First-principles data

DD-r2SCAN gives a defect pair of substitutional carbon on the oxygen site and hydrogen in an interstitial position in monoclinic HfO2 (charge-state-specific ground-state geometry) (remark: not checked against measurements) a ΔV_rel (q = -1, E_F = E_V) of 7.7 Å3, a relaxation volume (charge state -1, electron reservoir at the CBM) of 6.4 Å3, a slope of defect formation energy vs. (001) biaxial tensile strain, charge state -1, Fermi level at VBM of -97 meV/% and a dE_f/dε (uniaxial stress ∥ [100], tensile ε > 0, q = -1, E_F = E_VBM) of -64 meV/%.
r2SCAN predicts that a defect pair of substitutional chlorine on the carbon site and fluorine in an interstitial position in 4H-SiC (P6_3mc) (charge-state-specific ground-state geometry) (remark: not checked against measurements) has a ΔV_rel (q = +2, E_F = E_V) of 18.0 Å3, a relaxation volume (charge state +2, electron reservoir at the CBM) of 18.8 Å3, a slope of defect formation energy vs. (001) biaxial tensile strain, charge state +2, Fermi level at VBM of -540 meV/%, a lowest slope of formation energy vs. tensile strain among defect orientations, uniaxial stress along [100], charge +2, Fermi level at the valence band maximum of -235 meV/% and a max ∂E_form/∂ε for [100] uniaxial stress, tension positive, maximum taken over orientations, charge state q = +2, ε_F = VBM of -178 meV/%.
HSE06 gives the boron–vacancy pair in Si-I (in the lowest-lying minimum on its diffusion path) (remark: a rival form or path lies close; the same calculation in r2SCAN missed its lab check) a ΔV_rel (q = -1, E_F = E_V) of -21.0 Å3 and a relaxation volume (charge state -1, electron reservoir at the CBM) of -18.1 Å3.